DFT results

| Crystal | Symmetry | System | Method | Remark | Result |
|---|---|---|---|---|---|
| InGaZnO4 | P2/m | vacancy of O next to a vacancy of O, with its cations ordered, in its lowest form at each charge | HSE06 hybrid DFT | not checked against measurements | lowest principal value of the elastic dipole (positive if it expands the crystal) (charge 0) -16.3 eV; middle principal value of the elastic dipole (positive if it expands the crystal) (charge 0) -15.1 eV; highest principal value of the elastic dipole (positive if it expands the crystal) (charge 0) -7.3 eV |
| hexagonal gallium nitride | - | H-N pair (H_{i}–N_{i}), most stable configuration of each charge state | r2SCAN meta-GGA | the pair may not be bound; not checked against measurements | lowest principal value of the elastic dipole (positive if it expands the crystal) (charge +2, Fermi level at the valence band top) 14.0 eV; middle principal value of the elastic dipole (positive if it expands the crystal) (charge +2, Fermi level at the valence band top) 17.7 eV; highest principal value of the elastic dipole (positive if it expands the crystal) (charge +2, Fermi level at the valence band top) 27.5 eV |
| α-aluminum oxide | R-3c, #167 | C-N pair (C_{Al}–N_{O}), most stable configuration of each charge state | r2SCAN meta-GGA | not checked against measurements | lowest principal value of the elastic dipole (positive if it expands the crystal) (charge -2, Fermi level at the valence band top) 7.3 eV; middle principal value of the elastic dipole (positive if it expands the crystal) (charge -2, Fermi level at the valence band top) 18.2 eV; highest principal value of the elastic dipole (positive if it expands the crystal) (charge -2, Fermi level at the valence band top) 26.9 eV |
| wurtzite aluminum nitride | - | substitutional Ag impurity at the Al site, most stable configuration of each charge state | DD-r2SCAN | not checked against measurements | lowest principal value of the elastic dipole (positive if it expands the crystal) (charge -2, Fermi level at the valence band top) 3.2 eV; middle principal value of the elastic dipole (positive if it expands the crystal) (charge -2, Fermi level at the valence band top) 23.3 eV; highest principal value of the elastic dipole (positive if it expands the crystal) (charge -2, Fermi level at the valence band top) 23.3 eV |
| L12 scandium trialuminide | Pm-3m, #221 | substitutional Ir impurity at the Sc site | r2SCAN meta-GGA | not checked against measurements | lowest principal value of the elastic dipole (positive if it expands the crystal) -3.8 eV; middle principal value of the elastic dipole (positive if it expands the crystal) -3.8 eV; highest principal value of the elastic dipole (positive if it expands the crystal) 2.4 eV |
| rhombohedral LAO | R-3c, #167 | vacancy-H pair (V_{La}–H_{i}), most stable configuration of each charge state | HSE06 hybrid DFT | rough, as the host's stress is far from linear; not checked against measurements | lowest principal value of the elastic dipole (positive if it expands the crystal) (charge -2, Fermi level at the valence band top) -6.3 eV; middle principal value of the elastic dipole (positive if it expands the crystal) (charge -2, Fermi level at the valence band top) 2.3 eV; highest principal value of the elastic dipole (positive if it expands the crystal) (charge -2, Fermi level at the valence band top) 6.7 eV |
| HfO2 | Pca21 | C on O's site next to Si on Hf's site, in its lowest form at each charge | DD-r2SCAN | the supercell may bias an open shell's anisotropy; not checked against measurements | lowest principal value of the elastic dipole (positive if it expands the crystal) (charge +1, Fermi level at the valence band top) -12.4 eV; middle principal value of the elastic dipole (positive if it expands the crystal) (charge +1, Fermi level at the valence band top) 0.0 eV; highest principal value of the elastic dipole (positive if it expands the crystal) (charge +1, Fermi level at the valence band top) 8.5 eV |
| β-gallium(III) oxide | C2/m, #12 | substitutional Pt impurity at the Ga site, most stable configuration of each charge state | DD-r2SCAN | the supercell may bias an open shell's anisotropy; not checked against measurements | lowest principal value of the elastic dipole (positive if it expands the crystal) (charge 0) 5.1 eV; middle principal value of the elastic dipole (positive if it expands the crystal) (charge 0) 6.2 eV; highest principal value of the elastic dipole (positive if it expands the crystal) (charge 0) 12.6 eV |
| α-germanium | - | P-F pair (P_{Ge}–F_{i}), most stable configuration of each charge state | r2SCAN meta-GGA | - | lowest principal value of the elastic dipole (positive if it expands the crystal) (charge 0) 1.4 eV; middle principal value of the elastic dipole (positive if it expands the crystal) (charge 0) 1.4 eV; highest principal value of the elastic dipole (positive if it expands the crystal) (charge 0) 2.0 eV |
| 4H-silicon carbide | - | substitutional F impurity at the C site, most stable configuration of each charge state | DD-r2SCAN | not checked against measurements | lowest principal value of the elastic dipole (positive if it expands the crystal) (charge 0) -6.5 eV; middle principal value of the elastic dipole (positive if it expands the crystal) (charge 0) 12.8 eV; highest principal value of the elastic dipole (positive if it expands the crystal) (charge 0) 21.1 eV |
| c-indium(III) oxide | - | N-vacancy pair (N_{O}–V_{O}), ground-state configuration along the migration path | HSE06 hybrid DFT | a rival form or path lies close; not checked against measurements | lowest principal value of the elastic dipole (positive if it expands the crystal) (charge +1, Fermi level at the valence band top) 2.4 eV; middle principal value of the elastic dipole (positive if it expands the crystal) (charge +1, Fermi level at the valence band top) 4.6 eV; highest principal value of the elastic dipole (positive if it expands the crystal) (charge +1, Fermi level at the valence band top) 6.6 eV |
| zinc-blende gallium arsenide | - | substitutional Sn impurity at the As site, most stable configuration of each charge state | DD-r2SCAN | - | lowest principal value of the elastic dipole (positive if it expands the crystal) (charge 0) 1.9 eV; middle principal value of the elastic dipole (positive if it expands the crystal) (charge 0) 7.9 eV; highest principal value of the elastic dipole (positive if it expands the crystal) (charge 0) 7.9 eV |
| α-quartz silica | P3_221, #154 | Pt interstitial, most stable configuration of each charge state | DD-r2SCAN | not checked against measurements | lowest principal value of the elastic dipole (positive if it expands the crystal) (charge 0) 1.0 eV; middle principal value of the elastic dipole (positive if it expands the crystal) (charge 0) 6.5 eV; highest principal value of the elastic dipole (positive if it expands the crystal) (charge 0) 9.2 eV |
| carbon | Fd-3m, #227 | vacancy-H pair (V_{C}–H_{i}), most stable configuration of each charge state | HSEsol | - | lowest principal value of the elastic dipole (positive if it expands the crystal) (charge 0) 0.8 eV; middle principal value of the elastic dipole (positive if it expands the crystal) (charge 0) 7.4 eV; highest principal value of the elastic dipole (positive if it expands the crystal) (charge 0) 12.2 eV |
| beta-Si3N4 | P63/m | Y on Si's site, in its lowest form at each charge | DD-r2SCAN | the supercell may bias an open shell's anisotropy; not checked against measurements | lowest principal value of the elastic dipole (positive if it expands the crystal) (charge 0) 21.8 eV; middle principal value of the elastic dipole (positive if it expands the crystal) (charge 0) 30.8 eV; highest principal value of the elastic dipole (positive if it expands the crystal) (charge 0) 34.6 eV |
| HZO | Pc, #7 | substitutional N impurity at the O site, ordered phase of the alloy, minimum-energy defect configuration at each q | r2SCAN meta-GGA | the supercell may bias an open shell's anisotropy; not checked against measurements | lowest principal value of the elastic dipole (positive if it expands the crystal) (charge +2, Fermi level at the valence band top) 4.1 eV; middle principal value of the elastic dipole (positive if it expands the crystal) (charge +2, Fermi level at the valence band top) 7.6 eV; highest principal value of the elastic dipole (positive if it expands the crystal) (charge +2, Fermi level at the valence band top) 14.0 eV |